r2SCAN-D4/SMD//B3LYP-D4 with no outer waters gives the aqueous equilibrium [Si(C3H2O4)(OH)3]⁻ + C3H4O4 ⇌ [Si(C3H2O4)2(OH)(H2O)]⁻ + H2O (ligand, in any protonation state: malonate) (remark: not checked against measurements, and ωB97M-V/SMD's mean absolute error on binding constants is 8.1 log units) a log K value for the reaction at 25 °C of 0.0.

PBE0-D3(BJ)/SMD//B3LYP-D4 with 12 explicit outer waters gives the aqueous ligand substitution [Si(OH)4] + C4H6O6 → [Si(C4H5O6)(OH)3] + H2O (ligand, in any protonation state: L-tartrate) (remark: not checked against measurements, and ωB97M-V/SMD's mean absolute error on binding constants is 1.8 log units) a log K value for the reaction at 25 °C of -0.1.

DLPNO-CCSD(T)/CBS//B3LYP-D4 plus ωB97M-V/SMD solvation with no outer waters gives the aqueous ligand substitution [Hf(OH)4(H2O)2] + HF → [HfF(OH)3(H2O)2] + H2O (remark: not checked against measurements, and ωB97M-V/SMD's mean absolute error on binding constants is 8.1 log units) a log K value for the reaction at 25 °C of 12.1.

PBE0-D3(BJ)/SMD//B3LYP-D4 with 12 explicit outer waters predicts that the conversion of [MoO3(C2H4NO2)(OH)]²⁻ and C2H5NO2 to [MoO3(C2H4NO2)2]²⁻ and H2O in the aqueous phase (ligand, in any protonation state: glycinate) (remark: not checked against measurements, and ωB97M-V/SMD's mean absolute error on binding constants is 1.8 log units) has a log K value for the reaction at 25 °C of 3.6.

ωB97M-V/SMD//B3LYP-D4 with 12 explicit outer waters predicts that the aqueous ligand substitution [WO2(OH)2(H2O)2] + C6H6O → [WO2(C6H5O)(OH)(H2O)2] + H2O (ligand, in any protonation state: phenolate) (remark: not checked against measurements, and ωB97M-V/SMD's mean absolute error on binding constants is 1.8 log units) has a log K value for the reaction at 25 °C of 1.5 and a standard reaction Gibbs energy at 25 °C of -8.5 kJ/mol.

DLPNO-CCSD(T)/CBS//B3LYP-D4 plus ωB97M-V/SMD solvation with no outer waters gives the conversion of [WOF5(OH)]²⁻ and HF to [WOF6]²⁻ and H2O in the aqueous phase (remark: not checked against measurements, and ωB97M-V/SMD's mean absolute error on binding constants is 8.1 log units) a log K value for the reaction at 25 °C of 6.8.

ωB97M-V/C-PCM//B3LYP-D4 with no outer waters gives the aqueous equilibrium [B(OH)4]⁻ + C4H6O6 ⇌ [B(C4H4O6)(OH)2]⁻ + 2 H2O (ligand, in any protonation state: L-tartrate) (remark: not checked against measurements, and ωB97M-V/SMD's mean absolute error on binding constants is 8.1 log units) a log K value for the reaction at 25 °C of 14.3.

ωB97M-V/SMD//B3LYP-D4 with no outer waters gives the aqueous equilibrium [Ti(OH)4(H2O)2] + C7H6O2 ⇌ [Ti(C7H5O2)(OH)3(H2O)2] + H2O (ligand, in any protonation state: benzoate) (remark: not checked against measurements, and ωB97M-V/SMD's mean absolute error on binding constants is 8.1 log units) a log K value for the reaction at 25 °C of 5.1 and a standard reaction Gibbs energy at 25 °C of -28.9 kJ/mol.

PBE0-D3(BJ)/SMD//B3LYP-D4 with 12 explicit outer waters gives the reaction [AsO2(OH)2]⁻ + H2O2 ⇌ [AsO2(HO2)(OH)]⁻ + H2O in aqueous solution (ligand, in any protonation state: peroxide) (remark: not checked against measurements, and ωB97M-V/SMD's mean absolute error on binding constants is 1.8 log units) a log K value for the reaction at 25 °C of -3.0.

ωB97M-V/C-PCM//B3LYP-D4 with no outer waters gives the aqueous ligand substitution [Ti(OH)4(H2O)2] + CH4N2O → [TiO(CH4N2O)(OH)2(H2O)2] + H2O (ligand, in any protonation state: urea) (remark: not checked against measurements, and ωB97M-V/SMD's mean absolute error on binding constants is 8.1 log units) a log K value for the reaction at 25 °C of -0.1.

LC-ωPBE-D3(BJ)/SMD//B3LYP-D4 with no outer waters predicts that the aqueous ligand substitution [RuO(HO2)(O2)(OH)(H2O)] + H2O2 → [RuO(HO2)2(O2)(H2O)] + H2O (ligand, in any protonation state: peroxide) (remark: not checked against measurements, and ωB97M-V/SMD's mean absolute error on binding constants is 8.1 log units; a ligand is largely a radical, so the oxidation state is only formal) has a log K value for the reaction at 25 °C of 0.6.

ωB97M-V/SMD//B3LYP-D4 with no outer waters predicts that the aqueous ligand substitution [WOF(OH)2(H2O)2] + HF → [WOF2(OH)(H2O)2] + H2O (remark: not checked against measurements, and ωB97M-V/SMD's mean absolute error on binding constants is 8.1 log units) has a log K value for the reaction at 25 °C of 5.7 and a standard reaction Gibbs energy at 25 °C of -32.4 kJ/mol.

ωB97M-V/SMD//B3LYP-D4 with 12 explicit outer waters gives the aqueous ligand substitution [Zr(OH)4(H2O)2] + C2H8O7P2 → [Zr(C2H5O7P2)(OH)(H2O)4] + H2O (ligand, in any protonation state: 1-hydroxyethane-1,1-diphosphonate) (remark: not checked against measurements, and ωB97M-V/SMD's mean absolute error on binding constants is 1.8 log units) a log K value for the reaction at 25 °C of 17.2 and a standard reaction Gibbs energy at 25 °C of -98.2 kJ/mol.

ωB97M-V/C-PCM//B3LYP-D4 with no outer waters gives the aqueous ligand substitution [MoO2(O2)(H2O)2] + H2O2 → [MoO(O2)2(H2O)2] + H2O (ligand, in any protonation state: peroxide) (remark: not checked against measurements, and ωB97M-V/SMD's mean absolute error on binding constants is 8.1 log units) a log K value for the reaction at 25 °C of 7.8.

ωB97M-V/SMD//B3LYP-D4 with 12 explicit outer waters gives the aqueous conversion of Ti(OH)4(H2O)2, C2F3O2⁻ and H⁺ into TiO(C2F3O2)(OH)(H2O)3 plus H2O (ligand, in any protonation state: trifluoroacetate) (remark: not checked against measurements, and ωB97M-V/SMD's mean absolute error on binding constants is 1.8 log units) a log K value for the reaction at 25 °C of 7.5 and a standard reaction Gibbs energy at 25 °C of -42.6 kJ/mol.

DLPNO-CCSD(T)/CBS//B3LYP-D4 plus ωB97M-V/SMD solvation with no outer waters and a literature proton hydration energy gives the exchange equilibrium [HfCl2(OH)4]^2- + Cl^- + H^+ <=> [HfCl3(OH)3]^2- + H2O in aqueous medium (remark: not checked against measurements, and ωB97M-V/SMD's mean absolute error on binding constants is 8.1 log units) a log K value for the reaction at 25 °C of 12.5.

DLPNO-CCSD(T)/CBS//B3LYP-D4 plus ωB97M-V/SMD solvation with no outer waters gives the aqueous ligand substitution [TaO(OH)3(H2O)2] + C3H7NO2 → [Ta(C3H7NO2)(OH)5] + H2O (ligand, in any protonation state: β-alaninate) (remark: not checked against measurements, and ωB97M-V/SMD's mean absolute error on binding constants is 8.1 log units) a log K value for the reaction at 25 °C of 0.6.

PBE0-D3(BJ)/SMD//B3LYP-D4 with 12 explicit outer waters gives the uptake of one C2H2O4 molecule by [WO2(OH)2(H2O)2](aq) to produce [WO(C2O4)(OH)2(H2O)](aq) with loss of 2 H2O (ligand, in any protonation state: oxalate) (remark: not checked against measurements, and ωB97M-V/SMD's mean absolute error on binding constants is 1.8 log units; a species often fell apart among outer waters) a log K value for the reaction at 25 °C of 5.7.

LC-ωPBE-D3(BJ)/SMD//B3LYP-D4 with no outer waters predicts that the aqueous ligand substitution [Sn(OH)4(H2O)2] + NH3 → [Sn(NH3)(OH)4(H2O)] + H2O (remark: not checked against measurements, and ωB97M-V/SMD's mean absolute error on binding constants is 8.1 log units) has a log K value for the reaction at 25 °C of 6.4.

ωB97M-V/C-PCM//B3LYP-D4 with no outer waters predicts that the reaction [MoOF(OH)3]⁻ + HF ⇌ [MoOF2(OH)2]⁻ + H2O in aqueous solution (remark: not checked against measurements, and ωB97M-V/SMD's mean absolute error on binding constants is 8.1 log units) has a log K value for the reaction at 25 °C of 7.1.

PBE0-D3(BJ)/SMD//B3LYP-D4 with no outer waters gives the aqueous equilibrium [Sb(OH)4]⁻ + C2H2O4 ⇌ [Sb(C2O4)(OH)2]⁻ + 2 H2O (ligand, in any protonation state: oxalate) (remark: not checked against measurements, and ωB97M-V/SMD's mean absolute error on binding constants is 8.1 log units) a log K value for the reaction at 25 °C of 19.8.

ωB97M-V/C-PCM//B3LYP-D4 with no outer waters gives the aqueous equilibrium [MoO2(OH)2(H2O)] + C6H8O7 ⇌ [MoO2(C6H7O7)(OH)] + 2 H2O (ligand, in any protonation state: citrate) (remark: not checked against measurements, and ωB97M-V/SMD's mean absolute error on binding constants is 8.1 log units) a log K value for the reaction at 25 °C of 5.3.

PBE0-D3(BJ)/SMD//B3LYP-D4 with no outer waters predicts that NH3 binding to [Hf(OH)2(H2O)6]²⁺ in water (giving [Hf(NH3)(OH)2(H2O)5]²⁺ + H2O) (remark: not checked against measurements, and ωB97M-V/SMD's mean absolute error on binding constants is 8.1 log units) has a log K value for the reaction at 25 °C of 3.6.

ωB97M-V/SMD//B3LYP-D4 with 12 explicit outer waters plus a DLPNO-CCSD(T) correction found without them predicts that HF binding to [Zr(OH)2(H2O)6]²⁺ in water (giving [ZrF(OH)(H2O)6]²⁺ + H2O) (remark: not checked against measurements, and ωB97M-V/SMD's mean absolute error on binding constants is 1.8 log units) has a log K value for the reaction at 25 °C of 6.7.

r2SCAN-D4/SMD//B3LYP-D4 with no outer waters gives the aqueous equilibrium [HfF2(OH)4]²⁻ + HF ⇌ [HfF3(OH)3]²⁻ + H2O (remark: not checked against measurements, and ωB97M-V/SMD's mean absolute error on binding constants is 8.1 log units) a log K value for the reaction at 25 °C of 12.5.

PBE0-D3(BJ)/SMD//B3LYP-D4 with no outer waters predicts that the aqueous equilibrium [VO2(OH)2]⁻ + C6H6O2 ⇌ [VO2(C6H5O2)(OH)]⁻ + H2O (ligand, in any protonation state: catecholate) (remark: not checked against measurements, and ωB97M-V/SMD's mean absolute error on binding constants is 8.1 log units) has a log K value for the reaction at 25 °C of 0.5.

r2SCAN-D4/SMD//B3LYP-D4 with no outer waters predicts that the aqueous equilibrium [ZrF2(OH)2(H2O)2] + HF + H2O ⇌ [ZrF3(OH)(H2O)4] (remark: not checked against measurements, and ωB97M-V/SMD's mean absolute error on binding constants is 8.1 log units) has a log K value for the reaction at 25 °C of 5.8.

ωB97M-V/SMD//B3LYP-D4 with no outer waters predicts that the complexation reaction [WOF6]²⁻ + HF = [WF7(OH)]²⁻ in water (remark: not checked against measurements, and ωB97M-V/SMD's mean absolute error on binding constants is 8.1 log units) has a log K value for the reaction at 25 °C of -15.8 and a standard reaction Gibbs energy at 25 °C of 90.1 kJ/mol.

LC-ωPBE-D3(BJ)/SMD//B3LYP-D4 with no outer waters gives the aqueous equilibrium [Sb(OH)3] + C2H4O2 ⇌ [Sb(C2H3O2)(OH)2(H2O)] (ligand, in any protonation state: acetate) (remark: not checked against measurements, and ωB97M-V/SMD's mean absolute error on binding constants is 8.1 log units) a log K value for the reaction at 25 °C of -2.1.

ωB97M-V/C-PCM//B3LYP-D4 with no outer waters predicts that the reaction of [TiO(OH)4]²⁻ with C2H4O3 in water to give [TiO(C2H2O3)(OH)2]²⁻ plus 2 H2O (ligand, in any protonation state: glycolate) (remark: not checked against measurements, and ωB97M-V/SMD's mean absolute error on binding constants is 8.1 log units) has a log K value for the reaction at 25 °C of 18.0.

DLPNO-CCSD(T)/CBS//B3LYP-D4 plus ωB97M-V/SMD solvation with no outer waters gives the aqueous ligand substitution [Hf(OH)4(H2O)2] + C2H5NO2 → [Hf(C2H5NO2)(OH)4(H2O)] + H2O (ligand, in any protonation state: glycinate) (remark: not checked against measurements, and ωB97M-V/SMD's mean absolute error on binding constants is 8.1 log units) a log K value for the reaction at 25 °C of 3.5.

ωB97M-V/SMD//B3LYP-D4 with no outer waters predicts that the aqueous equilibrium [WO2(OH)2(H2O)2] + C6H6O3 ⇌ [WO2(C6H5O3)(OH)(H2O)] + 2 H2O (ligand, in any protonation state: maltolate) (remark: not checked against measurements, and ωB97M-V/SMD's mean absolute error on binding constants is 8.1 log units) has a log K value for the reaction at 25 °C of 7.4 and a standard reaction Gibbs energy at 25 °C of -42.3 kJ/mol.